Relaxed structures from a DFT study of these cases:
- an O vacancy with added H near the interface of SiO2 on the polar faces of 4H-SiC
- an O vacancy near the interface of SiO2 on the polar faces of 4H-SiC

They can include metastable forms and reference structures, such as a clean host or a free molecule. Learned potentials proposed many of the starting structures, and made any amorphous part.

A periodic cell (C91H9O62Si120, charge +3), relaxed in r2SCAN:
282
Lattice="11.0972 0 0 -0.4268 11.089 0 -0.8096 0.6209 25.9901" pbc="T T T"
C 4.064 4.636 0.515
C 3.183 7.627 0.645
C 7.953 1.035 0.739
C 4.917 1.638 0.665
C 0.975 5.296 0.726
C 6.168 6.862 0.705
C 8.288 9.017 0.725
C 10.847 0.101 0.76
C 1.884 2.379 0.76
C 10.012 3.045 0.772
C 7.031 3.885 0.778
C 9.181 6.055 0.823
C 0.188 8.281 0.805
C 5.303 9.814 0.79
C 2.314 10.552 0.756
Si 2.756 5.852 1.18
Si 3.616 2.901 1.255
Si 5.745 5.128 1.307
Si 7.032 10.318 1.283
Si 1.459 0.659 1.382
Si 6.592 2.173 1.356
Si 0.605 3.573 1.385
Si 8.734 4.308 1.399
Si -0.224 6.578 1.438
Si 7.86 7.31 1.373
Si 4.888 8.085 1.352
Si 1.897 8.814 1.355
Si 9.993 9.49 1.396
Si 4.029 11.038 1.373
Si 9.627 1.36 1.497
C 2.751 5.842 3.126
C 6.593 2.148 3.237
C 3.617 2.899 3.17
C 5.731 5.11 3.199
C 7.878 7.315 3.244
C 4.883 8.07 3.226
C 1.906 8.803 3.236
C 7.035 10.308 3.195
C 4.033 11.034 3.244
C 1.467 0.666 3.258
C 9.602 1.385 3.327
C 0.617 3.608 3.259
C 8.736 4.35 3.265
C -0.222 6.568 3.288
C 10.004 9.519 3.266
Si 5.31 3.385 3.846
Si 2.338 4.126 3.824
Si 4.45 6.338 3.827
Si 6.595 8.569 3.844
Si 6.171 0.427 3.863
Si 3.183 1.177 3.859
Si 0.21 1.894 3.919
Si 8.298 2.629 3.893
Si 10.445 4.841 3.893
Si 7.44 5.59 3.861
Si 1.497 7.07 3.853
Si 9.585 7.801 3.894
Si 3.608 9.305 3.869
Si 0.622 10.025 3.885
Si 8.728 10.749 3.901
C 5.314 3.38 5.745
C 2.342 4.126 5.734
C 4.456 6.342 5.73
C 1.495 7.074 5.748
C 6.594 8.565 5.74
C 6.171 0.417 5.755
C 3.184 1.173 5.76
C 0.201 1.898 5.794
C 8.299 2.631 5.773
C 10.444 4.85 5.772
C 7.445 5.595 5.75
C 9.588 7.808 5.774
C 3.609 9.304 5.762
C 0.624 10.031 5.777
C 8.727 10.756 5.781
Si 1.482 0.671 6.4
Si 9.581 1.396 6.386
Si 6.587 2.138 6.375
Si 3.613 2.894 6.382
Si 0.641 3.629 6.379
Si 8.73 4.361 6.373
Si 5.732 5.11 6.358
Si 2.764 5.844 6.377
Si -0.214 6.579 6.37
Si 7.869 7.328 6.362
Si 4.888 8.067 6.367
Si 1.909 8.799 6.386
Si 10.013 9.533 6.398
Si 7.018 10.279 6.392
Si 4.038 11.027 6.386
C 5.731 5.112 8.245
C 7.869 7.336 8.241
C 1.48 0.676 8.296
C 9.579 1.396 8.265
C 6.584 2.131 8.262
C 3.614 2.891 8.287
C 0.646 3.632 8.263
C 8.734 4.361 8.257
C 2.762 5.846 8.279
C -0.21 6.586 8.25
C 4.891 8.067 8.266
C 1.908 8.802 8.281
C 10.014 9.54 8.289
C 7.019 10.285 8.287
C 4.036 11.026 8.288
Si 10.041 3.112 8.849
Si 6.996 3.861 8.838
Si 9.167 6.118 8.827
Si 7.875 0.922 8.909
Si 4.886 1.66 8.928
Si 1.912 2.406 8.919
Si 4.037 4.614 8.909
Si 1.056 5.352 8.902
Si 6.172 6.831 8.877
Si 3.191 7.57 8.903
Si 0.2 8.305 8.897
Si 8.299 9.051 8.9
Si 5.314 9.79 8.907
Si 2.332 10.529 8.906
Si -0.662 11.271 8.906
C 10.053 3.103 10.72
C 6.989 3.852 10.699
C 9.168 6.125 10.684
C 7.876 0.929 10.832
C 1.909 2.416 10.84
C 4.043 4.618 10.826
C 1.056 5.353 10.82
C 6.178 6.828 10.777
C 3.197 7.576 10.815
C 0.195 8.303 10.799
C 8.297 9.053 10.809
C 5.316 9.793 10.818
C 2.327 10.534 10.807
C -0.666 11.28 10.812
C 4.883 1.663 10.868
Si 8.735 4.362 11.107
Si 1.473 0.683 11.404
Si 9.583 1.433 11.437
Si 6.606 2.17 11.449
Si 0.608 3.638 11.443
Si 5.776 5.097 11.385
Si 2.767 5.853 11.438
Si -0.253 6.569 11.395
Si 7.888 7.303 11.383
Si 4.917 8.06 11.42
Si 1.901 8.805 11.402
Si 10.014 9.548 11.395
Si 7.021 10.287 11.435
Si 4.028 11.009 11.445
Si 3.604 2.914 11.485
C 8.74 4.349 12.837
C 1.475 0.688 13.301
C 5.818 5.087 13.285
C -0.275 6.543 13.314
C 7.91 7.276 13.295
C 4.946 8.053 13.347
C 1.892 8.806 13.296
C 10.016 9.563 13.284
C 9.572 1.459 13.434
C 6.615 2.181 13.419
C 0.57 3.652 13.419
C 2.788 5.873 13.353
C 7.019 10.289 13.352
C 4.026 10.991 13.38
C 3.583 2.936 13.475
Si 7.638 5.449 13.807
Si 3.185 1.164 13.923
Si 0.196 1.915 13.938
Si 8.354 2.892 13.887
Si 10.195 4.809 13.861
Si 4.554 6.316 13.888
Si 1.431 7.08 13.894
Si 9.602 7.814 13.855
Si 6.667 8.523 13.948
Si 3.605 9.213 13.936
Si 0.618 10.031 13.866
Si 8.729 10.785 13.938
Si 6.16 0.432 13.951
Si 5.344 3.427 13.972
Si 2.253 4.223 14.043
C 8.722 4.414 15.166
H 1.298 7.175 15.346
O 4.759 6.222 15.545
O 9.545 7.951 15.5
O 5.93 0.418 15.612
O 2.973 1.04 15.607
O 5.461 3.643 15.629
O 6.975 8.562 15.605
O 3.549 8.883 15.562
O 0.669 10.208 15.563
O 8.721 10.526 15.595
O 0.361 1.712 15.652
O 2.022 4.554 15.683
Si 1.479 0.608 16.014
Si 8.475 8.996 16.122
H 8.706 4.462 16.253
Si 5.185 4.978 16.496
H 10.039 1.551 16.925
Si 3.311 8.229 16.998
Si 2.414 5.239 17.098
Si 6.12 0.529 17.161
O 2.422 6.883 17.173
O 3.897 4.697 17.45
O 7.092 1.73 17.563
O 6.303 5.356 17.615
O 8.723 8.917 17.718
O 1.708 0.602 17.79
O 9.774 1.369 17.841
O 4.669 7.995 17.847
O 2.637 9.54 17.781
O 6.097 10.237 17.852
O 4.5 0.918 18.006
H 1.059 1.09 18.339
O 1.541 4.634 18.336
Si 8.441 2.073 18.43
Si 2.709 10.957 18.439
O 8.677 3.674 18.521
O 8.975 6.408 18.709
Si 5.634 8.934 18.713
Si 8.425 7.905 18.917
O 5.561 3.404 19.137
Si 5.896 5.015 19.174
O 6.845 8.011 19.227
Si 4.572 2.205 19.296
O 3.023 2.61 19.339
Si 8.696 4.992 19.477
Si 1.917 3.788 19.665
H 4.813 5.794 19.755
O 8.144 1.383 19.86
O 4.889 9.585 19.985
O 2.711 10.908 20.048
O 0.579 2.999 20.148
O 7.213 5.145 20.107
O 9.167 8.527 20.252
O 5.166 1.247 20.431
O 9.804 4.804 20.622
Si 4.234 10.821 20.775
O 2.487 4.695 20.884
Si -0.458 3.586 21.288
Si 8.596 1.235 21.391
Si 9.645 9.492 21.37
O 9.071 10.925 21.47
O 9.622 2.42 21.713
O 1.047 6.697 21.772
Si 1.699 5.261 22.204
O -0.24 9.003 22.21
O 7.316 1.058 22.329
O 4.62 10.646 22.301
O 0.47 4.2 22.466
Si 0.231 7.549 22.873
O 9.947 6.776 23.214
Si 5.638 11.568 23.22
O 2.554 5.549 23.521
O 5.159 1.575 23.886
O 8.847 4.423 24.068
O 1.178 7.885 24.104
O 4.062 3.704 24.213
O 9.725 1.987 24.292
O 5.089 5.991 24.312
O 3.958 8.197 24.272
O 6.681 8.261 24.26
O 2.37 10.109 24.313
O 8.728 10.32 24.304
O -0.011 11.216 24.314
O 2.585 1.584 24.368
O 6.205 10.678 24.396
Si 9.561 5.84 24.502
Si 3.692 5.185 24.644
Si 4.014 2.229 24.802
Si 5.335 7.511 24.837
Si 2.479 8.573 24.812
Si 7.339 9.643 24.889
Si 1.486 11.309 24.915
Si 9.631 11.602 24.903
Si 8.788 3.098 25.05
O 7.427 2.134 25.321
O -0.102 5.675 25.276
O 8.505 6.726 25.351
H 0.999 3.014 25.654
H 6.257 4.494 25.673
H -0.644 8.864 25.7
H 4.451 10.441 25.689

A periodic cell (C91H9O62Si120, charge +3), relaxed in r2SCAN:
282
Lattice="11.0972 0 0 -0.4268 11.089 0 -0.8096 0.6209 25.9901" pbc="T T T"
C 4.067 4.636 0.511
C 3.186 7.63 0.642
C 7.953 1.037 0.733
C 4.919 1.636 0.659
C 0.977 5.298 0.723
C 6.17 6.864 0.703
C 8.294 9.015 0.729
C 10.849 0.1 0.758
C 1.885 2.38 0.756
C 10.013 3.045 0.767
C 7.032 3.886 0.775
C 9.183 6.056 0.821
C 0.19 8.282 0.804
C 5.305 9.814 0.789
C 2.316 10.553 0.754
Si 2.758 5.852 1.178
Si 3.618 2.901 1.253
Si 5.746 5.128 1.307
Si 7.034 10.318 1.283
Si 1.461 0.661 1.383
Si 6.595 2.175 1.355
Si 0.606 3.575 1.382
Si 8.735 4.309 1.398
Si -0.222 6.578 1.438
Si 7.862 7.309 1.377
Si 4.89 8.086 1.354
Si 1.898 8.814 1.356
Si 9.997 9.49 1.4
Si 4.032 11.038 1.373
Si 9.628 1.361 1.493
C 2.752 5.842 3.123
C 6.593 2.148 3.234
C 3.619 2.899 3.166
C 5.731 5.11 3.197
C 7.879 7.314 3.245
C 4.884 8.07 3.225
C 1.908 8.804 3.234
C 7.037 10.309 3.193
C 4.034 11.034 3.242
C 1.468 0.666 3.256
C 9.602 1.385 3.323
C 0.618 3.608 3.255
C 8.737 4.35 3.263
C -0.221 6.568 3.286
C 10.006 9.519 3.267
Si 5.311 3.385 3.845
Si 2.339 4.126 3.822
Si 4.451 6.338 3.828
Si 6.596 8.568 3.846
Si 6.172 0.427 3.863
Si 3.184 1.178 3.859
Si 0.21 1.895 3.918
Si 8.299 2.629 3.892
Si 10.445 4.841 3.893
Si 7.441 5.589 3.862
Si 1.498 7.07 3.853
Si 9.586 7.801 3.896
Si 3.609 9.305 3.87
Si 0.623 10.026 3.886
Si 8.729 10.749 3.901
C 5.314 3.38 5.742
C 2.343 4.126 5.731
C 7.445 5.594 5.749
C 4.456 6.341 5.728
C 1.495 7.073 5.746
C 6.594 8.565 5.74
C 6.172 0.416 5.753
C 3.184 1.173 5.758
C 0.201 1.898 5.791
C 8.299 2.63 5.77
C 10.444 4.849 5.77
C 9.589 7.807 5.773
C 3.61 9.303 5.761
C 0.624 10.031 5.776
C 8.727 10.756 5.779
Si 1.482 0.67 6.401
Si 9.581 1.396 6.386
Si 6.588 2.138 6.375
Si 3.613 2.894 6.382
Si 0.641 3.629 6.379
Si 8.73 4.36 6.374
Si 5.732 5.109 6.359
Si 2.764 5.844 6.378
Si -0.214 6.578 6.372
Si 7.869 7.327 6.364
Si 4.888 8.066 6.369
Si 1.909 8.798 6.388
Si 10.013 9.532 6.399
Si 7.019 10.278 6.394
Si 4.038 11.027 6.387
C 5.731 5.112 8.244
C 7.868 7.335 8.242
C 1.48 0.675 8.293
C 9.579 1.395 8.262
C 6.584 2.131 8.261
C 3.615 2.89 8.284
C 0.646 3.632 8.26
C 8.733 4.361 8.255
C 2.762 5.845 8.278
C -0.21 6.586 8.25
C 4.891 8.066 8.266
C 1.908 8.801 8.28
C 10.014 9.539 8.287
C 7.019 10.283 8.287
C 4.036 11.025 8.286
Si 10.041 3.111 8.85
Si 6.996 3.86 8.838
Si 9.167 6.117 8.829
Si 7.875 0.921 8.91
Si 4.885 1.658 8.928
Si 1.911 2.406 8.918
Si 4.037 4.613 8.909
Si 1.055 5.351 8.904
Si 6.171 6.831 8.88
Si 3.19 7.57 8.906
Si 0.2 8.305 8.9
Si 8.299 9.05 8.902
Si 5.313 9.788 8.909
Si 2.332 10.527 8.907
Si -0.663 11.269 8.906
C 10.053 3.101 10.719
C 6.988 3.851 10.699
C 9.168 6.124 10.684
C 7.876 0.927 10.831
C 1.908 2.416 10.834
C 4.042 4.618 10.824
C 1.054 5.352 10.82
C 6.177 6.827 10.78
C 3.195 7.575 10.817
C 0.195 8.302 10.8
C 8.298 9.051 10.809
C 5.314 9.79 10.819
C 2.326 10.532 10.805
C -0.668 11.279 10.807
C 4.882 1.66 10.866
Si 8.735 4.36 11.107
Si 1.471 0.683 11.402
Si 9.584 1.43 11.441
Si 6.606 2.167 11.446
Si 0.607 3.634 11.445
Si 5.775 5.096 11.386
Si 2.765 5.852 11.439
Si -0.253 6.568 11.398
Si 7.888 7.302 11.386
Si 4.914 8.058 11.426
Si 1.899 8.805 11.408
Si 10.015 9.548 11.4
Si 7.02 10.285 11.435
Si 4.025 11.007 11.447
Si 3.602 2.912 11.483
C 8.739 4.346 12.838
C 1.471 0.689 13.281
C 5.817 5.084 13.286
C -0.276 6.542 13.317
C 7.909 7.275 13.297
C 1.888 8.807 13.302
C 10.018 9.564 13.287
C 7.017 10.285 13.349
C 9.573 1.457 13.433
C 6.615 2.176 13.414
C 0.568 3.647 13.416
C 2.785 5.87 13.354
C 4.94 8.049 13.359
C 4.021 10.989 13.382
C 3.582 2.933 13.464
Si 7.639 5.446 13.808
Si 6.157 0.427 13.943
Si 3.169 1.162 13.923
Si 8.356 2.887 13.886
Si 10.196 4.805 13.861
Si 4.549 6.308 13.89
Si 1.43 7.081 13.898
Si 9.603 7.816 13.858
Si 6.665 8.521 13.949
Si 3.597 9.212 13.944
Si 0.621 10.048 13.883
Si 8.729 10.784 13.937
Si 0.203 1.905 13.953
Si 5.341 3.418 13.963
Si 2.251 4.215 14.036
C 8.722 4.411 15.165
H 1.305 7.166 15.353
O 9.541 7.947 15.505
O 5.944 0.405 15.611
O 2.962 1.056 15.586
O 0.364 1.715 15.649
O 5.47 3.624 15.622
O 4.742 6.197 15.552
O 6.969 8.558 15.607
O 3.527 8.888 15.58
O 0.677 10.238 15.558
O 8.711 10.521 15.59
O 2.027 4.538 15.679
Si 1.48 0.626 16.112
Si 8.471 8.997 16.118
H 8.709 4.459 16.252
Si 5.184 4.951 16.493
H 10.098 1.627 16.961
Si 3.342 8.181 16.999
Si 2.421 5.196 17.1
Si 6.118 0.532 17.156
O 2.449 6.841 17.194
O 3.902 4.64 17.452
O 7.017 1.764 17.605
O 6.295 5.331 17.621
O 8.697 8.919 17.719
O 1.737 0.576 17.76
O 9.677 1.351 17.791
O 4.741 7.932 17.787
O 2.747 9.456 17.901
O 6.087 10.248 17.874
O 4.491 0.911 18.007
O 1.551 4.582 18.337
Si 2.647 10.973 18.266
Si 8.411 2.087 18.421
O 8.653 3.687 18.534
O 8.952 6.42 18.717
Si 5.632 8.911 18.675
Si 8.418 7.92 18.926
O 5.539 3.409 19.193
Si 5.879 5.021 19.181
Si 4.567 2.196 19.276
O 6.842 8.049 19.278
O 3.014 2.551 19.437
Si 8.675 5.004 19.485
Si 1.896 3.752 19.679
H 4.794 5.811 19.744
O 8.124 1.394 19.862
O 4.773 9.538 19.916
O 2.649 10.909 20.047
O 7.193 5.162 20.118
O 0.561 2.994 20.195
O 9.173 8.539 20.256
H 2.516 0.517 20.438
O 5.146 1.212 20.417
O 9.789 4.826 20.628
Si 4.337 10.783 20.783
O 2.469 4.684 20.884
Si -0.479 3.612 21.306
Si 8.6 1.252 21.382
Si 9.651 9.51 21.366
O 9.087 10.947 21.469
O 9.594 2.451 21.73
O 1.054 6.709 21.771
Si 1.694 5.267 22.203
O -0.226 9.02 22.198
O 7.324 1.061 22.329
O 4.704 10.592 22.296
O 0.448 4.229 22.485
Si 0.234 7.561 22.869
O 9.947 6.794 23.213
Si 5.672 11.574 23.243
O 2.558 5.544 23.518
O 5.122 1.55 23.848
O 8.85 4.43 24.064
O 1.182 7.898 24.099
O 4.083 3.704 24.209
O 9.718 1.986 24.293
O 5.089 5.999 24.306
O 3.961 8.209 24.268
O 6.677 8.273 24.254
O 2.373 10.119 24.303
O 8.736 10.315 24.301
O -0.008 11.223 24.307
O 2.578 1.592 24.361
O 6.224 10.697 24.427
Si 9.563 5.85 24.498
Si 3.697 5.185 24.64
Si 4.012 2.23 24.798
Si 5.336 7.516 24.837
Si 2.482 8.581 24.811
Si 7.352 9.639 24.898
Si 1.485 11.314 24.917
Si 9.633 11.602 24.903
Si 8.785 3.104 25.047
O 7.413 2.147 25.311
O -0.101 5.685 25.271
O 8.503 6.732 25.347
H 0.998 3.015 25.651
H 6.258 4.496 25.671
H -0.643 8.865 25.699
H 4.45 10.44 25.689

A periodic cell (C91H9O62Si120, charge +3), relaxed in r2SCAN:
282
Lattice="11.0972 0 0 -0.4268 11.089 0 -0.8096 0.6209 25.9901" pbc="T T T"
C 4.073 4.641 0.484
C 4.943 1.64 0.625
C 3.189 7.635 0.606
C 10.864 0.117 0.739
C 7.976 1.052 0.701
C 1.898 2.39 0.736
C 0.982 5.306 0.691
C 6.177 6.87 0.679
C 8.295 9.034 0.683
C 2.33 10.569 0.734
C 10.025 3.057 0.756
C 7.043 3.895 0.753
C 9.203 6.069 0.779
C 0.201 8.296 0.78
C 5.316 9.823 0.762
Si 2.77 5.867 1.149
Si 3.636 2.908 1.213
Si 7.043 10.332 1.246
Si 6.601 2.183 1.325
Si 5.748 5.139 1.274
Si 7.864 7.336 1.335
Si 4.893 8.095 1.315
Si 1.912 8.831 1.322
Si 4.043 11.052 1.341
Si 1.47 0.67 1.358
Si 0.612 3.584 1.361
Si 8.746 4.321 1.366
Si -0.211 6.603 1.419
Si 9.996 9.51 1.36
Si 9.644 1.373 1.472
C 3.631 2.902 3.144
C 2.762 5.847 3.105
C 1.48 0.673 3.24
C 6.607 2.152 3.213
C 0.63 3.614 3.24
C 8.747 4.361 3.24
C 5.74 5.114 3.176
C 7.891 7.321 3.215
C 4.892 8.075 3.199
C 1.918 8.81 3.212
C 10.015 9.526 3.241
C 7.048 10.316 3.17
C 4.046 11.039 3.222
C 9.614 1.393 3.308
C -0.208 6.575 3.267
Si 6.179 0.434 3.845
Si 3.194 1.185 3.841
Si 5.317 3.392 3.825
Si 2.35 4.132 3.804
Si 7.447 5.599 3.839
Si 4.458 6.347 3.808
Si 1.51 7.081 3.837
Si 6.601 8.579 3.821
Si 0.22 1.901 3.903
Si 8.307 2.638 3.872
Si 10.454 4.849 3.874
Si 9.592 7.813 3.876
Si 3.617 9.314 3.851
Si 0.631 10.034 3.866
Si 8.736 10.758 3.882
C 6.181 0.417 5.739
C 3.195 1.174 5.745
C 5.323 3.381 5.727
C 2.354 4.127 5.719
C 7.452 5.597 5.731
C 4.464 6.344 5.713
C 1.505 7.075 5.732
C 6.601 8.567 5.72
C 3.619 9.305 5.745
C 0.212 1.899 5.779
C 8.307 2.633 5.754
C 10.454 4.851 5.754
C 9.596 7.809 5.756
C 0.634 10.032 5.761
C 8.735 10.756 5.764
Si 1.494 0.668 6.394
Si 9.592 1.396 6.377
Si 6.598 2.136 6.368
Si 3.624 2.891 6.377
Si 0.651 3.628 6.372
Si 8.74 4.36 6.362
Si 5.742 5.109 6.351
Si 2.775 5.842 6.373
Si -0.203 6.577 6.363
Si 7.878 7.326 6.354
Si 4.897 8.066 6.362
Si 1.921 8.798 6.381
Si 10.025 9.532 6.39
Si 7.028 10.277 6.386
Si 4.049 11.025 6.382
C 8.737 4.36 8.24
C 5.733 5.114 8.235
C -0.204 6.584 8.239
C 7.869 7.335 8.23
C 1.487 0.673 8.284
C 9.584 1.394 8.251
C 6.588 2.128 8.252
C 3.62 2.888 8.277
C 0.652 3.631 8.252
C 2.767 5.844 8.271
C 4.894 8.066 8.258
C 1.915 8.8 8.272
C 10.019 9.539 8.274
C 7.021 10.282 8.278
C 4.042 11.023 8.279
Si 7.001 3.856 8.837
Si 9.173 6.114 8.826
Si 7.883 0.917 8.915
Si 4.892 1.651 8.94
Si 1.92 2.4 8.926
Si 10.049 3.107 8.852
Si 4.043 4.607 8.918
Si 1.064 5.346 8.912
Si 6.174 6.83 8.888
Si 3.199 7.565 8.916
Si 0.209 8.3 8.902
Si 8.306 9.046 8.903
Si 5.318 9.783 8.921
Si 2.341 10.522 8.916
Si -0.653 11.266 8.909
C 10.057 3.096 10.713
C 6.986 3.849 10.687
C 9.166 6.122 10.674
C 7.882 0.924 10.823
C 1.912 2.41 10.832
C 4.042 4.609 10.825
C 1.056 5.344 10.82
C 6.169 6.831 10.784
C 3.197 7.569 10.821
C 0.198 8.297 10.79
C 8.299 9.046 10.795
C 5.312 9.785 10.825
C 2.33 10.525 10.805
C -0.664 11.277 10.799
C 4.883 1.651 10.868
Si 8.728 4.363 11.11
Si 1.473 0.679 11.423
Si 5.771 5.097 11.401
Si -0.257 6.565 11.408
Si 7.881 7.304 11.398
Si 1.897 8.802 11.429
Si 10.013 9.547 11.404
Si 7.019 10.284 11.448
Si 9.586 1.431 11.463
Si 6.606 2.167 11.462
Si 3.602 2.904 11.514
Si 0.605 3.627 11.468
Si 2.765 5.847 11.466
Si 4.902 8.063 11.473
Si 4.021 11.002 11.49
C 8.746 4.333 12.833
C 1.478 0.675 13.282
C 5.82 5.077 13.279
C -0.282 6.532 13.307
C 7.904 7.268 13.291
C 1.881 8.794 13.303
C 10.017 9.557 13.271
C 7.021 10.278 13.333
C 9.585 1.452 13.432
C 6.622 2.174 13.393
C 0.568 3.625 13.416
C 2.787 5.856 13.369
C 4.921 8.051 13.413
C 4.019 10.978 13.412
C 3.585 2.916 13.476
Si 7.638 5.438 13.816
Si 8.354 2.881 13.899
Si 10.195 4.795 13.87
Si 4.555 6.295 13.94
Si 1.421 7.071 13.913
Si 9.596 7.815 13.861
Si 0.614 10.04 13.898
Si 8.728 10.781 13.937
Si 6.168 0.427 13.98
Si 3.162 1.145 13.987
Si 0.22 1.876 14.003
Si 5.35 3.411 13.982
Si 6.661 8.527 13.974
Si 3.558 9.215 14.043
Si 2.247 4.195 14.057
C 8.718 4.409 15.162
H 1.261 7.146 15.36
O 9.538 7.953 15.49
O 6.048 0.424 15.595
O 2.942 1.015 15.625
O 5.516 3.621 15.611
O 4.786 6.159 15.57
O 6.985 8.569 15.607
O 0.658 10.2 15.55
O 8.735 10.531 15.57
O 0.411 1.658 15.669
O 1.985 4.476 15.67
O 3.329 8.938 15.665
Si 8.483 9.019 16.129
Si 1.503 0.54 16.219
H 8.697 4.451 16.248
Si 5.183 4.907 16.541
H 10.38 1.73 17.112
Si 2.392 5.114 17.111
O 2.445 6.735 17.113
Si 3.118 8.204 17.105
Si 6.213 0.745 17.156
O 7.427 1.797 17.315
O 3.873 4.55 17.421
O 6.266 5.28 17.675
O 8.754 8.975 17.7
O 4.866 1.425 17.768
O 4.576 8.158 17.782
O 6.089 10.408 17.884
O 1.155 11.474 17.85
O 9.99 1.49 17.965
O 2.124 9.082 18.09
O 1.483 4.571 18.333
Si 8.59 2.153 18.378
O 8.735 3.77 18.514
Si 5.576 9.075 18.649
O 8.931 6.483 18.689
Si 8.386 7.984 18.91
Si 1.587 10.336 18.907
O 6.794 8.117 19.123
Si 4.534 2.211 19.153
O 2.963 2.572 19.261
Si 5.872 5.028 19.272
O 5.473 3.471 19.425
Si 8.695 5.072 19.479
Si 1.869 3.688 19.651
H 4.827 5.928 19.749
H 0.131 10.028 19.679
O 8.136 1.451 19.772
O 4.765 9.553 19.95
O 7.227 5.215 20.141
O 0.512 2.988 20.203
O 9.159 8.602 20.204
O 2.437 10.661 20.233
O 4.912 1.16 20.319
O 9.808 4.895 20.632
Si 4.04 10.76 20.705
O 2.442 4.629 20.87
Si 10.044 9.697 20.911
Si 8.646 1.217 21.271
Si -0.521 3.628 21.29
O 9.302 11.044 21.279
O 9.498 2.512 21.725
O 1.084 6.703 21.727
O -0.127 9.055 22.029
O 7.362 0.903 22.208
Si 1.672 5.243 22.161
O 4.534 10.637 22.236
O 0.407 4.243 22.492
Si 0.25 7.633 22.745
Si 5.628 11.513 23.074
O 9.986 6.847 23.18
O 2.542 5.52 23.496
O 5.226 1.567 23.818
O 1.177 7.934 24.03
O 8.856 4.479 24.073
O 4.132 3.71 24.204
O 3.968 8.203 24.249
O 2.623 1.603 24.346
O 9.775 2.037 24.293
O 5.098 5.999 24.293
O 6.71 8.246 24.26
O 2.41 10.134 24.313
O 8.727 10.376 24.3
O 6.174 10.655 24.313
O 0.012 11.238 24.305
Si 9.606 5.898 24.434
Si 3.698 5.185 24.583
Si 4.081 2.215 24.727
Si 2.477 8.581 24.748
Si 5.345 7.52 24.796
Si 7.338 9.672 24.819
Si 1.512 11.332 24.878
Si 9.647 11.631 24.862
Si 8.813 3.134 25.015
O 7.457 2.149 25.302
O -0.08 5.707 25.262
O 8.573 6.781 25.337
H 1.007 3.022 25.63
H 6.264 4.501 25.648
H -0.629 8.869 25.675
H 4.474 10.452 25.66
